## cubic indium oxide, Ca_In center, charge 0, spin 1/2, on the In site with 6 O at a mean 2.18 Å, about C1 symmetry, nucleus: Ca with 6 O at 2.27 to 2.42 Å, part of the defect, 2.42 Å from the atom with the most spin
r2SCAN on HSE06 geometries results
remark: a lower, rearranged state exists; the isotropic part lacks core polarization
isotropic ⁴³Ca hyperfine coupling a: 2.09 MHz
axial ⁴³Ca hyperfine coupling b (A∥ = a + 2b): -0.18 MHz

## wurtzite aluminum nitride in P6₃mc, nearest-neighbor Va_Al–Hᵢ pair, charge -1, spin 1/2, about Cs symmetry, nucleus: Al with 4 N at 1.87 to 1.93 Å, 1.87 Å from the atom with the most spin, mean of 2 alike
r2SCAN on HSE06 geometries results
²⁷Al nuclear quadrupole coupling constant (NQCC): 6.19 MHz
site spin magnetisation (Voronoi-cell integration): -0.005 electrons

## amorphous In-Ga-Zn-O (In:Ga:Zn = 2:1:2), Zn atom (bonded to 6 O; 3.99 Å from the defect) at interstitial H (charge -1; as H on metal; nearest metals In at 1.8 Å, Zn at 1.8 Å, In at 3.0 Å, Zn at 3.1 Å and Zn at 3.2 Å)
HSE06 on r2SCAN geometries results
remark: such values missed their lab check; a learned potential made the glass; usually not the lowest form at this charge
⁶⁷Zn quadrupole coupling constant (C_Q): -31.9 MHz

## bare m-ZrO₂(1̄11) surface, Cl atom (in Cl3Si; bonded to Si) of reacted SiCl4 (split into Cl3Si (on O and Zr) and Cl (on Zr)), θ = 0.75 nm⁻²
HSE06 ΔSCF on r2SCAN+rVV10 geometries results
remark: its lab check passed, but had no case like this; other products may be lower
chlorine 2p3/2 ionisation energy referred to the adsorbate-free surface's vacuum level after calibration against a single measured line: 205.70 eV

## HfO₂ in the tetragonal P42/nmc structure with Er replacing 6.25% of the cations, charge-balanced by vacancies on 1.56% of the O sites, epitaxially strained to the (001) plane of the polar phase at -2% biaxial strain, in its own lowest-energy orientation, single Hf₃₀Er₂O₆₃ SQS
DFT-r2SCAN results
remark: not checked against measurements
smallest pseudocubic lattice constant: 4.943 Å
middle pseudocubic lattice parameter: 5.125 Å
maximum pseudocubic lattice parameter: 5.155 Å

## one Al atom on free-standing pristine monolayer 1T-PtSe2, at the transition state for passing through
r2SCAN+rVV10 results
energy required to deform the sheet: 4.05 eV

## gas-phase ion-pair formation e⁻ + SiMe2(NH2)2 → SiMe(NH2)2⁺ + CH3⁻ + e⁻
PBE0-D3(BJ)//ωB97X-D3(BJ) results
remark: not checked against measurements
0 K thermochemical limit for the reaction: 9.35 eV

## CH3CH2OH adsorbed on Ru(0001) precovered with 1.9 (EtCp) per nm², 1.59 nm² cell
RPBE//rev-vdW-DF2 results
remark: the same calculation in rev-vdW-DF2 missed its lab check on clean surfaces; the clean surface's cell may differ in width; it binds differently on the clean surface
ΔE_ads relative to the clean surface (positive = weaker adsorption): 0.62 eV

## Ga dangling bond (backed by three N) with added F near the interface of Al2O3 on Al0.25Ga0.75N(0001), at a depth of 0.8 Å in Al₀.₂₅Ga₀.₇₅N, measured from interface 1 between its Ga face (0001) and Al₂O₃
DFT-HSE06 results
remark: one site in one model; the site was built around H, so may be tight; a lower structure may be missing; the passivant also bonds to other atoms; not checked against measurements
final-minus-initial energy of the passivation reaction, exchanging atoms with molecular F₂, at E_F = E_v + E_g/2 of Al₀.₂₅Ga₀.₇₅N: -3.54 eV
passivation reaction energy (negative if exothermic) from HF, releasing 1/2 H2 (Fermi level at mid-gap of Al0.25Ga0.75N): -0.64 eV

## extra Ru atom in methyl-doped organosilicate glass (SiCOH) at one CH3 to three Si, E_F halfway between the valence and conduction band edges
DFT-r2SCAN results
remark: not checked against measurements; the glass is a bond-switching model
energetically favoured charge state: 0.00 e

## the aqueous cleavage of the Si-O bond of Si(OH)F2-OH by H3PO4, 3 further explicit waters, etchant at 1 mol/L, associative path
LC-ωPBE-D3(BJ)/SMD//B3LYP-D4 results
remark: this method missed its lab check
complexation free energy at 25 °C (reactant complex minus separated reactants): 19.7 kJ/mol
Gibbs free energy of the first transition state (Si-O bond formation) relative to the separated reactants at 25 °C: 38.4 kJ/mol
G_rel of the 1st intermediate (adduct, T = 25 °C, referenced to separated reactants): 19.9 kJ/mol
ΔG of the second intermediate vs. separated reactants (adduct, 25 °C): 28.8 kJ/mol
G_rel of the 3rd intermediate (adduct, T = 25 °C, zero at isolated reactants): 30.1 kJ/mol
G(TS3, Si-O breaking) − ΣG(isolated reactants) at 25 °C: 36.5 kJ/mol

## CH₃CO* + O* -> CH₂CO* + OH* on W (110)
rev-vdW-DF2 results
remark: this method missed its lab check
barrier height from the separately adsorbed reactants: 1.47 eV

## diamond cubic Si in Fd-3m, interstitial F next to interstitial O, charge -1, atom: F with 1 Si at 1.84 Å and 1 O at 2.38 Å, part of the defect
r2SCAN ΔSCF results
remark: such values missed their lab check, which had only other elements; one k-point can split like atoms by about 0.3 eV
F 1s core-level binding energy shift relative to interstitial F in charge state +1: -4.37 eV
F 1s initial-state CLS vs. F_i (q = +1): -3.86 eV
F 1s XPS shift due to final-state effects (referenced to interstitial fluorine in the +1 charge state): -0.51 eV

## bare monoclinic HfO2(-111), one impact of a neutral 5 eV F atom, incident along the normal, aimed at a point 0.1 Å from the highest Hf atom, on a line that passes 1.69 Å from O at the top and 0.10 Å from Hf 0.9 Å below the top, slab at 0 K
r2SCAN molecular dynamics results
remark: the total energy wasn't well conserved; one trajectory, not a mean
max. recoil KE of any O slab atom: 0.69 eV
max. recoil KE of any Hf slab atom: 1.69 eV

## diamond-cubic germanium in Fd3̄m, Pt_Ge center, spin-polarized, total moment 0 μB at charge state 0 and 1 μB at charge state -1
HISS results
remark: the spin is unsure; this method missed its lab check
acceptor level (0/1-) above E_v: 0.57 eV
acceptor level (0/1-) below E_c: 0.49 eV
lab value: Ge (Fd-3m): defect level above the valence band = 0.04 eV (for Pt, first acceptor level), defect level below the conduction band = 0.2 eV (for Pt, acceptor, upper level, substitutional, Hall effect)

## La-doped wurtzite Al₀.₆₇Sc₀.₃₃N with La on 8.33% of cation sites, (0001)-oriented film at 0% biaxial strain, single Al₂₈Sc₁₆La₄N₄₈ special quasirandom structure, lowest unconstrained polarization-switching path found for 48 formula units
DFT-r2SCAN results
remark: not checked against measurements
transition-state energy for polarization switching, relative to the initial polar state: 57.0 meV per formula unit

## N on O's site in amorphous In-Ga-Zn oxide (In:Ga:Zn = 2:1:3), at an O site originally bonded to Zn at 1.88 Å, Zn at 1.92 Å, In at 2.04 Å, Fermi level at the conduction band minimum, against ½N2 and ½O2
DD-PBE0 results
remark: a learned potential made the glass; not checked against measurements, and a related check on crystals missed; a single hole may be bound too weakly; one site in one model
formation energy of the defect in the 0 charge state: 4.49 eV

## Si–H bond scission by HF(aq) in the Si(SiH₃)(SnH₃)(OH)–H cluster model of SiGeSn, extra explicit waters: 3, etchant: 1 M, mechanism: associative
PBE0-D3(BJ)/SMD//B3LYP-D4 results
remark: this method missed its lab check
complexation free energy at 25 °C (reactant complex minus separated reactants): 13.0 kJ/mol
first transition-state Gibbs energy referenced to infinitely separated reactants (silicon–fluorine bond formation and 2 hydrogen transfers, 25 °C): 58.2 kJ/mol
G(adduct intermediate) − G(separated reactants) at 25 °C: 40.7 kJ/mol
G(TS2) − G(separated reactants) for the Si–H bond-breaking and H-transfer step at 25 °C: 60.5 kJ/mol
G(product complex) − G(separated reactants) at 25 °C: -61.1 kJ/mol

## titanium nitride in Fm3̄m, step along [011] on the (100) surface, unreconstructed monolayer-high step on vicinal (7 1̄ 1) with 10.4 Å wide terraces, second most favorable edge termination in PBEsol at the midpoint of the chemical potential range, 3-fold Ti as its least coordinated atom, N-deficient by 0.5 atoms per step repeat compared with bulk plus terraces
LDA on rescaled PBEsol geometries results
remark: the same calculation in r2SCAN+rVV10 missed its lab check
E_step per period (μ halfway between the pure-element limits): 1464 meV
E_step per unit length (μ midway between the pure-element limits): 495.2 meV/Å
formation energy per step period at the chemical potential of elemental titanium: 375 meV
formation energy per step period at the chemical potential of elemental nitrogen: 2553 meV

## O adatom on free-standing monolayer GeSe (puckered)
dielectric-dependent range-separated hybrid r2SCAN results
remark: the same atoms are lower as another defect; an unsure charge correction; such values missed their lab check
transition level (0/2-) above E_v: 1.66 eV
transition level (0/2-) below E_c: 0.99 eV
defect level ε(0/-2) with respect to the vacuum level: -3.85 eV

## peroxo species hosting self-trapped holes (charge state +2) in amorphous In-Ga-Zn-O (cation composition 3:1:2), on atoms at most a few Å from an O site at the VB maximum, starting bond distances to Zn/In/In = 1.96/2.05/2.07 Å
DD-PBE0 results
remark: a learned potential made the glass; not checked against measurements, and a related check on crystals missed; one site in one model
transition level (2+/0) below E_c: 1.72 eV
transition level (2+/0) above E_v: 1.22 eV

## hydrogenated a-SiCN containing 39 atom % H (Si₃₆N₂₂C₂₈H₅₄ supercell), reaction Si-CH3 + HBr → Si-Br + CH4 of one molecule with one Si-CH3 bond, site selected as typical, Si–C distance 1.86 Å, first shell of 2 N and 2 C for the attacked Si, 3 H and 1 Si for the leaving C, Si–C–neighbor angles 110°, 110°, 113°
PBE0-D3(BJ) on r2SCAN+rVV10 geometries results
remark: barely checked against measurements; the glass is a bond-switching model; probably about 0.2 eV too low, to judge by coupled cluster on molecules; the highest of 2 saddles
transition-state energy relative to the gas-phase molecule and pristine glass: 0.99 eV
energy barrier relative to the most stable pre-reaction complex at the bond: 1.21 eV

## gaseous (CH3)2CNHNH2
ωB97M-V//ωB97X-D3(BJ) results
remark: not checked against measurements
adiabatic IE: 5.05 eV

## a-InGaZnO₄ (low density, 4.75 g/cc), O atom (bonded to 2 In, 1 Ga and 1 Zn; 2.77 Å from the defect) at an O vacancy holding one H (charge +1; as H on metal; the missing O was bonded to 2 In and 1 Zn; nearest metals In at 1.7 Å, In at 2.4 Å, Ga at 3.1 Å, Zn at 3.3 Å and In at 3.6 Å)
DFT-r2SCAN results
remark: such values missed their lab check; a learned potential made the glass
electric quadrupole coupling constant C_Q of the O-17 nucleus: 3.19 MHz
η (EFG): 0.53